transition-state theory with Eckart tunneling on r2SCAN-D4//ωB97X-D3(BJ) predicts that the gas-phase addition MoO2Br2 + CH3OH → MoO(CH3O)(OH)Br2 (remark: not checked against measurements; may be far slower at low pressure) has a log10 of the rate constant in cm³ molecule⁻¹ s⁻¹ (100 °C, high-pressure limit) of -21.1, a log10 of the rate constant in cm³ molecule⁻¹ s⁻¹ (200 °C, high-pressure limit) of -19.8, a log10 of the rate constant in cm³ molecule⁻¹ s⁻¹ (300 °C, high-pressure limit) of -18.9 and a log10 of the rate constant in cm³ molecule⁻¹ s⁻¹ (400 °C, high-pressure limit) of -18.2.
transition-state theory with Eckart tunneling on PBE0-D3(BJ)//ωB97X-D3(BJ) gives the gas-phase abstraction pathway from MoOCl4 + CH3 to MoOCl3 + CH3Cl (remark: not checked against measurements; overstated, as the saddle lies below the reactants) a log10 of the rate constant in cm³ molecule⁻¹ s⁻¹ (100 °C, high-pressure limit) of -10.1, a log10 of the rate constant in cm³ molecule⁻¹ s⁻¹ (200 °C, high-pressure limit) of -10.4, a log10 of the rate constant in cm³ molecule⁻¹ s⁻¹ (300 °C, high-pressure limit) of -10.5 and a log10 of the rate constant in cm³ molecule⁻¹ s⁻¹ (400 °C, high-pressure limit) of -10.6.
transition-state theory with Eckart tunneling on PW6B95-D3(BJ)//ωB97X-D3(BJ) gives SiCl(CH3)3 + SiH4 → CH3SiCl(CH3)SiH3 + CH4 (silylation, gas phase) (remark: not checked against measurements) a log10 of the rate constant in cm³ molecule⁻¹ s⁻¹ (100 °C, high-pressure limit) of -54.8, a log10 of the rate constant in cm³ molecule⁻¹ s⁻¹ (200 °C, high-pressure limit) of -46.2, a log10 of the rate constant in cm³ molecule⁻¹ s⁻¹ (300 °C, high-pressure limit) of -40.4 and a log10 of the rate constant in cm³ molecule⁻¹ s⁻¹ (400 °C, high-pressure limit) of -36.3.
transition-state theory with Eckart tunneling on r2SCAN-D4//ωB97X-D3(BJ) predicts that the metathesis reaction GeCl4 + Al(C2H5)3 → GeCl3CH2CH3 + Al(C2H5)2Cl in the gas phase (remark: not checked against measurements) has a log10 of the rate constant in cm³ molecule⁻¹ s⁻¹ (100 °C, high-pressure limit) of -21.6, a log10 of the rate constant in cm³ molecule⁻¹ s⁻¹ (200 °C, high-pressure limit) of -20.4, a log10 of the rate constant in cm³ molecule⁻¹ s⁻¹ (300 °C, high-pressure limit) of -19.5 and a log10 of the rate constant in cm³ molecule⁻¹ s⁻¹ (400 °C, high-pressure limit) of -18.9.
transition-state theory with Eckart tunneling on PW6B95-D3(BJ)//ωB97X-D3(BJ) gives the vapor-phase reaction of (acetylacetonato)(1,5-cyclooctadiene)rhodium with SiH2Cl2 yielding RhH(SiHCl2)(acac)(cod) (acac: acetylacetonate, cod: 1,5-cyclooctadiene) (remark: the same calculation in ωB97M-V missed its lab check on rates; may be far slower at low pressure) a log10 of the rate constant in cm³ molecule⁻¹ s⁻¹ (100 °C, high-pressure limit) of -16.7, a log10 of the rate constant in cm³ molecule⁻¹ s⁻¹ (200 °C, high-pressure limit) of -16.5, a log10 of the rate constant in cm³ molecule⁻¹ s⁻¹ (300 °C, high-pressure limit) of -16.4 and a log10 of the rate constant in cm³ molecule⁻¹ s⁻¹ (400 °C, high-pressure limit) of -16.3.
transition-state theory with Eckart tunneling on PBE0-D3(BJ)//ωB97X-D3(BJ) gives the protonolysis reaction BBr3(g) + N2H4(g) → BBr2NHNH2(g) + HBr(g) (remark: the same calculation in ωB97M-V missed its lab check on rates; overstated, as the saddle lies below the reactants) a log10 of the rate constant in cm³ molecule⁻¹ s⁻¹ (100 °C, high-pressure limit) of -10.7, a log10 of the rate constant in cm³ molecule⁻¹ s⁻¹ (200 °C, high-pressure limit) of -11.4, a log10 of the rate constant in cm³ molecule⁻¹ s⁻¹ (300 °C, high-pressure limit) of -11.9 and a log10 of the rate constant in cm³ molecule⁻¹ s⁻¹ (400 °C, high-pressure limit) of -12.2.
transition-state theory with Eckart tunneling on ωB97M-V//ωB97X-D3(BJ) predicts that the gas-phase abstraction Ni(dmap)2 + OH → Ni(CH3N(CH3)CH2CH(CH2)O)(dmap) + H2O (dmap: 1-dimethylamino-2-propoxide) (remark: not checked against measurements; overstated, as the saddle lies below the reactants) has a log10 of the rate constant in cm³ molecule⁻¹ s⁻¹ (100 °C, high-pressure limit) of -11.3, a log10 of the rate constant in cm³ molecule⁻¹ s⁻¹ (200 °C, high-pressure limit) of -11.7, a log10 of the rate constant in cm³ molecule⁻¹ s⁻¹ (300 °C, high-pressure limit) of -11.9 and a log10 of the rate constant in cm³ molecule⁻¹ s⁻¹ (400 °C, high-pressure limit) of -12.1.
transition-state theory with Eckart tunneling on PBE0-D3(BJ)//ωB97X-D3(BJ) predicts that Ir(acac)(CO)2 + HI → IrH(acac)I(CO)2 (gas-phase oxidative addition) (acac: acetylacetonate) (remark: the same calculation in ωB97M-V missed its lab check on rates; may be far slower at low pressure) has a log10 of the rate constant in cm³ molecule⁻¹ s⁻¹ (100 °C, high-pressure limit) of -16.1, a log10 of the rate constant in cm³ molecule⁻¹ s⁻¹ (200 °C, high-pressure limit) of -15.6, a log10 of the rate constant in cm³ molecule⁻¹ s⁻¹ (300 °C, high-pressure limit) of -15.2 and a log10 of the rate constant in cm³ molecule⁻¹ s⁻¹ (400 °C, high-pressure limit) of -14.9.
transition-state theory with Eckart tunneling on PW6B95-D3(BJ)//ωB97X-D3(BJ) gives the gas-phase reaction Ru(EtCp)(dmpd) + Si(OH)(NH2)3 → Ru(OSi(NH2)3)(dmpd) + EtCpH (second reactant: a molecular model of a silanol on nitride; surface modeled: silicon nitride; EtCpH: 1-ethylcyclopentadiene, dmpd: 2,4-dimethylpentadienyl) (remark: not checked against measurements; another of the model's groups binds in the highest saddle, which may lie too low; part of the path wasn't followed, so the barrier may be higher) a log10 of the rate constant in cm³ molecule⁻¹ s⁻¹ (100 °C, high-pressure limit) of -35.5, a log10 of the rate constant in cm³ molecule⁻¹ s⁻¹ (200 °C, high-pressure limit) of -31.6, a log10 of the rate constant in cm³ molecule⁻¹ s⁻¹ (300 °C, high-pressure limit) of -29.1 and a log10 of the rate constant in cm³ molecule⁻¹ s⁻¹ (400 °C, high-pressure limit) of -27.3.
transition-state theory with Eckart tunneling on r2SCAN-D4//ωB97X-D3(BJ) gives the gas-phase protolysis Ir(C2H4)2Cp + HCOOH → Ir(C2H4)2(HCOO) + CpH (remark: the same calculation in ωB97M-V missed its lab check on rates) a log10 of the rate constant in cm³ molecule⁻¹ s⁻¹ (100 °C, high-pressure limit) of -26.4, a log10 of the rate constant in cm³ molecule⁻¹ s⁻¹ (200 °C, high-pressure limit) of -24.0, a log10 of the rate constant in cm³ molecule⁻¹ s⁻¹ (300 °C, high-pressure limit) of -22.4 and a log10 of the rate constant in cm³ molecule⁻¹ s⁻¹ (400 °C, high-pressure limit) of -21.3.
transition-state theory with Eckart tunneling on r2SCAN-D4//ωB97X-D3(BJ) predicts that the formation of CuOCl and N2 from CuCl and N2O by gas-phase O-atom transfer (remark: the same calculation in ωB97M-V missed its lab check on rates; spin-contaminated; needs a change of spin, so may be far slower) has a log10 of the rate constant in cm³ molecule⁻¹ s⁻¹ (100 °C, singlet path, high-pressure limit) of -18.1, a log10 of the rate constant in cm³ molecule⁻¹ s⁻¹ (200 °C, singlet path, high-pressure limit) of -16.8, a log10 of the rate constant in cm³ molecule⁻¹ s⁻¹ (300 °C, singlet path, high-pressure limit) of -15.9 and a log10 of the rate constant in cm³ molecule⁻¹ s⁻¹ (400 °C, singlet path, high-pressure limit) of -15.2.
transition-state theory with Eckart tunneling on PW6B95-D3(BJ)//ωB97X-D3(BJ) predicts that the gas-phase reaction Ru(chd)(CO)2 + Si(NH2)4 → RuH(NHSi(NH2)3)(chd)(CO)2 (second reactant: a molecular model of an amino group; surface modeled: silicon nitride; chd: 1,3-cyclohexadiene) (remark: not checked against measurements) has a log10 of the rate constant in cm³ molecule⁻¹ s⁻¹ (100 °C, high-pressure limit) of -28.2, a log10 of the rate constant in cm³ molecule⁻¹ s⁻¹ (200 °C, high-pressure limit) of -25.6, a log10 of the rate constant in cm³ molecule⁻¹ s⁻¹ (300 °C, high-pressure limit) of -23.9 and a log10 of the rate constant in cm³ molecule⁻¹ s⁻¹ (400 °C, high-pressure limit) of -22.6.